Compound  Symmetry  Case  Theory  Remark  Result
hydroxylated (-111) face of monoclinic-phase ZrO2 bearing 4.5 bridging OH groups per square nanometer  -  surface Zr atom (bonded to 6 O, and to C of the adsorbate; 1.8 Å below the adsorbate-free surface's top heavy atom) beside reacted CF2 (split into CHFO (with OH from the slab, on Zr) and F (on Zr)), θ = 0.75 nm⁻²  r²SCAN ΔSCF on r²SCAN+rVV10 geometries  its lab check passed, but had no case like this; other products may be lower; less sure for a transition metal in a compound  Zr 3d5/2 CLS relative to the substrate component -0.02 eV; initial-state Zr 3d5/2 chemical shift referenced to the substrate signal -0.10 eV; relaxation contribution to the Zr 3d5/2 chemical shift with respect to the substrate peak 0.08 eV
O diffusion along the coincidence interface of Cu(111) with Ta-terminated trigonal Ta2N(0001)  -  matched at 13:9 surface cells, rotated by 13.9°, Ta2N strained by -1.2% and -1.2%  RPBE  the same calculation in r2SCAN missed its lab check; an idealized interface  relative energy of substitutional O, referenced to the most stable O state there 0.32 eV; energy of O in the interstitial position above its ground-state configuration there 0.00 eV
rocksalt MgO  -  Li substitutional on Mg next to a N substitutional on O, charge +3, spin 1/2, about Cs symmetry, nucleus: Mg with 6 O at 1.97 to 2.15 Å and 1 N at 2.46 Å, 2.46 Å from the atom with the most spin  HSE06  -  CQ(²⁵Mg) 2.64 MHz; asymmetry of the EFG tensor 0.67; Voronoi spin population of the atom 0.003 electrons; integrated s spin density inside the atomic PAW sphere 0.001 electrons; l = 1 component of the spin population in the atom's PAW sphere 0.001 electrons
reaction Cu(Me-amd)* → Cu(CH3NC(CH3)NCH2)* + H* on Al-terminated θ-CuAl2(001) precovered with 16.4 H per nm²  -  1.46 nm² cell, Me-amd: N,N'-dimethylacetamidinate  harmonic transition-state theory on rev-vdW-DF2  this method missed its lab check on clean surfaces' barriers; the surface itself rearranges; the layer rearranges into a higher form than its reference, and a lower one may exist; an adsorbed state may be short-lived; it may split as it lands; the barrier may be too high, as the path starts above the reactants' lowest state; the search may have missed a lower arrangement of the layer; may include a further rebuilding of the surface; may be too fast, as any rise to the separated fragments isn't counted  log10 of the forward rate constant in s⁻¹ at 200 °C -0.9; log10 of the forward rate constant in s⁻¹ at 300 °C 1.4; log10 of the forward rate constant in s⁻¹ at 400 °C 3.0
Ru2Al3  I4/mmm  dissolved La, rich limits set by the pure elements or spontaneous vacancies, ignoring other compounds  r²SCAN  this method missed its lab check  Ru-rich equilibrium activation enthalpy of diffusion via V_Ru, with its most stable site as the zero of energy 7.46 eV; Q (V_Al mechanism, equilibrium, Ru-rich, from the most stable site) 3.00 eV; Q (V_Ru mechanism, equilibrium, Al-rich, from the most stable site) 3.08 eV; Al-rich equilibrium activation enthalpy of diffusion via V_Al, with its most stable site as the zero of energy 5.00 eV
the aqueous cleavage of the Si-O bond of Si(CH3)2(OH)-OH (a cluster model of a low-k organosilicate) by water  -  3 further explicit waters, in pure water, associative path  LC-ωPBE-D3(BJ)/SMD//B3LYP-D4  this method missed its lab check  product-complex free energy at 25 °C, referenced to the free reactants 13.2 kJ/mol
alpha-cristobalite SiO2 (101) surface carrying 4.9 × 10¹⁴ single silanols/cm²  -  band of the Si-O stretch of OH bonded to Si (mixed with the motion of the slab's own bonds; 2 modes per cell) at the reacting site before the step O-HfBr3* + NH3 → O-HfBr2(NH2)* + HBr (earlier: HfBr4 binds at O-H and loses Br as HBr), A_cell = 1.6 nm²  rev-vdW-DF2  not checked against measurements  infrared intensity I⊥ (per cell, field perpendicular to the surface plane) 6.0 km/mol
amorphous In-Zn oxide (In:Zn = 1:5)  -  O atom (neighbours Zn at 1.89 Å (which has 4 O), Zn at 1.95 Å (4 O), Zn at 1.98 Å (4 O), Zn at 2.05 Å (4 O); 3.9 Å from the defect) at an O vacancy (charge +2; the missing O was bonded to 2 In and 2 Zn; nearest metals In at 2.2 Å, Zn at 2.2 Å, In at 2.4 Å, Zn at 2.5 Å and Zn at 3.2 Å)  LAK ΔSCF on r²SCAN geometries  not checked against measurements; a learned potential made the glass; the structure isn't a minimum in HSE06; without the cell's charged background, about 0.2 eV higher per unit of positive charge  O 1s core-level shift (CLS) from the mean O binding energy in the pristine film 0.08 eV
m-ZrO2 (001) slab in vacuum (P21/c, 6 cation layers)  -  2×1, bare, 2 La for Zr and 1 O vacancy per cell (54 Å²), dopants in the cation layer just beneath the outermost one  r²SCAN on r²SCAN+rVV10 geometries  not checked against measurements; includes a lasting rearrangement of the host  reaction energy for La doping that consumes hexagonal La2O3 and yields monoclinic ZrO2 -0.204 eV per La; ΔE_vac(doped) − ΔE_vac(undoped) with ΔE_vac taken as dopant-side face minus far face -0.51 eV
carbon interstitial (C_i) in the vicinity of the SiO2–4H-SiC(1-100) interface  -  0.6 Å into the amorphous SiO2 from interface 2, bonded to 1 O + 1 Si at charge +2, bonded to 3 Si at charge -2, Fermi level at the VBM of 4H-SiC, against graphite  r²SCAN  one site in one model; not checked against measurements  E^f (q = +2) 4.71 eV; E^f (q = +1) 3.94 eV; E^f (q = 0) 4.36 eV
gas-phase ligand exchange Al(CH3)2Cl + Al(N(CH3)2)3 → Al(N(CH3)2)(CH3)2 + Al(N(CH3)2)2Cl  -  -  ωB97X-D3(BJ)  -  reacting Al-Cl bond length in reactant 1 2.11 angstrom; Mayer bond order of the first reactant's reacting aluminum–chlorine bond 1.14; Hirshfeld atomic charge on aluminum in reactant 1 0.58 e; R_Al–N (reacting bond in reactant 2) 1.78 angstrom; Al–N Mayer bond order in the second reactant (reacting bond) 1.11; q(Al) (Hirshfeld, second reactant) 0.58 e
trigonal Al3Ni2  P-3m1  diffusion of interstitial F, highest-D direction, (001) in-plane  r²SCAN+rVV10 + harmonic transition-state theory on rescaled r²SCAN geometries and vibrations  not checked against measurements; the barrier within one plane is at rougher settings; one saddle of the network is mostly a move of host atoms, with an assumed prefactor; one hop wasn't confirmed by a DFT saddle, so a barrier may be higher; reaching this path from the most stable site may cost more  base-10 logarithm of the diffusivity D (m²/s) at 100 °C -22.5; base-10 logarithm of the diffusivity D (m²/s) at 400 °C -15.6; base-10 logarithm of the diffusivity D (m²/s) at 800 °C -12.3; diffusion Ea (local Arrhenius slope, 400 °C) 1.15 eV; log10 of the diffusion pre-exponential factor D0 (m²/s) at 400 °C -6.9
cubic C  Fd-3m  Te on a lattice site, charge state +1, 1 unpaired electron  HSE06  from a small supercell, whose images affect the defect strongly  Te self-force constant along the softest principal axis 47.3 eV/Å²; on-site force constant of Te along the intermediate principal axis 60.1 eV/Å²; largest eigenvalue of the on-site force-constant matrix of Te 60.9 eV/Å²
bare β-Si3N4 (0001) surface  -  C atom (in C8H19N2Si; bonded to 3 H and C; one of 6 alike) of reacted SiH2(NHtBu)2 (split into C8H19N2Si (on N and Si), H (on Si) and 2 × H (on N)), θ = 0.67 nm⁻²  r²SCAN+rVV10  the surface is metastable, as it has a lower form; other products may be lower  length of the C–H bond 1.09 angstrom; C-C bond distance 1.54 angstrom; height above the topmost non-hydrogen atom of the adsorbate-free surface 2.0 angstrom
α-Al2O3  R-3c  Cr on Al's site, charge +1, spin 1, about C1 symmetry, nucleus: Al with 6 O at 1.83 to 2.02 Å, 2.83 Å from the atom with the most spin  r²SCAN on HSE06 geometries  the isotropic part lacks core polarization  a_iso(²⁷Al) 3.64 MHz; ²⁷Al anisotropic hyperfine constant b (A∥ = a + 2b) 0.91 MHz
Zn2SnO4 (P4122) with 12.5% Si substitution for Zn (3.1×10²¹ cm⁻³)  -  neutral dopant in a periodic supercell, site coordinated by 4 O, undoped r2SCAN lattice parameters, site symmetry 1, without SOC  HSE06 on r²SCAN geometries  not checked against measurements  calculated Eg (undoped host) 3.228 eV